When the gas-phase ion-pair formation e⁻ + RhCp(OH2) → RhCp⁻ + H2O⁺ + e⁻ is calculated with r2SCAN-D4//ωB97X-D3(BJ) (remark: not checked against measurements), the thermodynamic energy threshold E_thr at 0 K is 12.26 eV.
When the gas-phase dissociative electron attachment e⁻ + AgBr → Ag⁻ + Br is calculated with PBE0-D3(BJ)//ωB97X-D3(BJ) (remark: not checked against measurements; includes a large, rough spin-orbit shift), the thermodynamic energy threshold E_thr at 0 K is 1.64 eV.
We ran ωB97M-V//ωB97X-D3(BJ) on the gas-phase ion-pair formation e⁻ + AlBr3(OMe2) → AlBr2(OMe2)⁺ + Br⁻ + e⁻ (remark: not checked against measurements) and found that its thermodynamic energy threshold E_thr at 0 K is 7.07 eV.
We ran PBE0-D3(BJ)//ωB97X-D3(BJ) on the gas-phase dissociative ionization e⁻ + PdH(acac) → Pd(acac)⁺ + H + 2 e⁻ (acac: acetylacetonato) (remark: not checked against measurements) and found that its thermodynamic energy threshold E_thr at 0 K is 9.62 eV.
We ran ωB97M-V//ωB97X-D3(BJ) on the gas-phase dissociative ionization e⁻ + In(NMe2)3 → In(NMe2)2⁺ + NMe2 + 2 e⁻ (remark: not checked against measurements; a ground state's spin is unsure) and found that its thermodynamic energy threshold E_thr at 0 K is 8.74 eV.
We ran r2SCAN-D4//ωB97X-D3(BJ) on the gas-phase dissociative ionization e⁻ + BMe2(OMe) → BMe(OMe)⁺ + CH3 + 2 e⁻ (remark: not checked against measurements) and found that its thermodynamic energy threshold E_thr at 0 K is 9.89 eV.
When the gas-phase dissociative ionization e⁻ + Sn(vinyl)2 → Sn(vinyl) + C2H3⁺ + 2 e⁻ is calculated with CCSD(T)//ωB97X-D3(BJ) (remark: not checked against measurements), the thermodynamic energy threshold E_thr at 0 K is 11.44 eV.
We ran CCSD(T)//ωB97X-D3(BJ) on electron-impact ion-pair formation from gas-phase CHF2Br giving CHF2⁺ and Br⁻ (remark: not checked against measurements) and found that its thermodynamic energy threshold E_thr at 0 K is 8.34 eV.